{"compound": "AlB2N2P", "space_group": "P3m1", "system": "+1.5% biaxial strain in (0001), no Poisson relaxation", "method": "DFT (PBE)", "strain energy per atom [meV/atom]": 6.042, "mean biaxial stress (tension positive) [GPa]": 6.516}
{"compound": "InBN2", "space_group": "P-4m2", "system": "-1% biaxial strain in the (001) plane", "method": "PET-OMAD-S (machine-learned potential)", "strain energy per atom [meV/atom]": 2.297, "mean biaxial stress (tension positive) [GPa]": -3.760}
{"compound": "layered LiCoO2", "space_group": "R-3m", "system": "+1.5% biaxial strain in the (0001) plane", "method": "RPBE", "strain energy per atom [meV/atom]": 4.234, "mean biaxial stress (tension positive) [GPa]": 5.157}
{"compound": "MgZnSe2", "space_group": "R-3m", "system": "uniaxial [0001] strain of -2.4%", "method": "MACE-MPA-0 (machine-learned potential)", "strain energy per atom [meV/atom]": 3.585, "uniaxial stress (tension positive) [GPa]": -2.362}
{"compound": "AlB3N4", "space_group": "P-4m2", "system": "-2.25% biaxial strain in (100), no Poisson relaxation", "method": "MACE-MPA-0 (machine-learned potential)", "strain energy per atom [meV/atom]": 17.82, "mean biaxial stress (tension positive) [GPa]": -19.06}
{"compound": "B3 AlAs", "system": "uniaxial [111] strain of +0.75%", "method": "LAK", "strain energy per atom [meV/atom]": 0.585, "uniaxial stress (tension positive) [GPa]": 1.077}
{"compound": "Cu", "space_group": "Fm-3m", "system": "-2.4% biaxial strain in (001), no Poisson relaxation", "method": "GFN1-xTB (tight binding)", "strain energy per atom [meV/atom]": 8.157, "mean biaxial stress (tension positive) [GPa]": -4.326}
{"compound": "δ-Al3Ni2", "system": "+3% strain along the [0001] axis, no transverse cell relaxation", "method": "DFT (PBEsol)", "remark": "doubtful", "strain energy per atom [meV/atom]": 11.13}
{"compound": "Cu2O", "space_group": "Pn-3m", "system": "+1.5% uniaxial strain along [001]", "method": "DFT (PBEsol)", "strain energy per atom [meV/atom]": 0.205, "uniaxial stress (tension positive) [GPa]": 0.360}
{"compound": "Li", "space_group": "Fm-3m", "system": "(110) biaxial strain, ε = +3.6%", "method": "DFT (LDA)", "remark": "doubtful", "strain energy per atom [meV/atom]": 3.430}
{"compound": "zinc-blende GaAs", "space_group": "F-43m", "system": "uniaxial [110] strain of -1.5%", "method": "PET-OMat-S (machine-learned potential)", "strain energy per atom [meV/atom]": 1.759, "uniaxial stress (tension positive) [GPa]": -1.571}
{"compound": "SrAlSiH", "space_group": "P3m1", "system": "-2.25% biaxial strain in (0001), no Poisson relaxation", "method": "PBEsol+D3(BJ)", "strain energy per atom [meV/atom]": 12.68, "mean biaxial stress (tension positive) [GPa]": -5.333}
{"compound": "brucite MgH2O2", "space_group": "P-3m1", "system": "+3% biaxial strain in (0001), no Poisson relaxation", "method": "PET-OMat-S+D3(BJ) (machine-learned potential)", "strain energy per atom [meV/atom]": 8.787, "mean biaxial stress (tension positive) [GPa]": 5.589}
{"compound": "zinc-blende InP", "space_group": "F-43m", "system": "-1% uniaxial strain along [111]", "method": "DFT (PBEsol)", "strain energy per atom [meV/atom]": 0.926, "uniaxial stress (tension positive) [GPa]": -1.089}
{"compound": "cubic AlP", "system": "(110) biaxial strain, ε = +0.8%", "method": "GFN1-xTB (tight binding)", "strain energy per atom [meV/atom]": 1.174, "mean biaxial stress (tension positive) [GPa]": 1.065}
{"compound": "bcc Na", "system": "applied [110]–[001] shear of +1.12%", "method": "MACE-MPA-0 (machine-learned potential)", "strain energy per atom [meV/atom]": 0.087, "shear stress [GPa]": 0.068}
{"compound": "rock-salt BaS", "system": "(111) biaxial strain, ε = -1.5%", "method": "PET-OMat-S (machine-learned potential)", "strain energy per atom [meV/atom]": 3.303, "mean biaxial stress (tension positive) [GPa]": -1.063}
{"compound": "Mg3ZnO4", "space_group": "I4/mmm", "system": "(001) biaxial strain, ε = +2.4%", "method": "DFT (PBE)", "strain energy per atom [meV/atom]": 8.193, "mean biaxial stress (tension positive) [GPa]": 5.624}
{"compound": "HfSiC2", "space_group": "P3m1", "system": "-2.4% strain along the [1-100] axis, no transverse cell relaxation", "method": "DFT (PBEsol)", "strain energy per atom [meV/atom]": 7.279, "uniaxial stress (tension positive) [GPa]": -7.158}
{"compound": "CuAu-type InGaP2", "system": "(001) biaxial strain, ε = +2%", "method": "GFN1-xTB (tight binding)", "strain energy per atom [meV/atom]": 5.438, "mean biaxial stress (tension positive) [GPa]": 1.779}
{"compound": "gamma-Mg2SiO4", "system": "(001) biaxial strain, ε = -1.6%", "method": "PET-MAD-S 1.6 (machine-learned potential)", "strain energy per atom [meV/atom]": 5.809, "mean biaxial stress (tension positive) [GPa]": -6.461}
{"compound": "MgGeN2", "space_group": "P3m1", "system": "+0.75% biaxial strain in the (0001) plane", "method": "r2SCAN+D3(BJ)", "strain energy per atom [meV/atom]": 1.408, "mean biaxial stress (tension positive) [GPa]": 2.562}
{"compound": "ferroelectric NaNO2", "system": "(010) biaxial strain, ε = +0.5%", "method": "DFT (LDA)", "strain energy per atom [meV/atom]": 0.124, "mean biaxial stress (tension positive) [GPa]": 0.325}
{"compound": "half-Heusler HfPtGe", "system": "uniaxial [001] strain of +1.6%", "method": "PET-MAD-S 1.6+D3(BJ) (machine-learned potential)", "strain energy per atom [meV/atom]": 1.565, "uniaxial stress (tension positive) [GPa]": 1.630}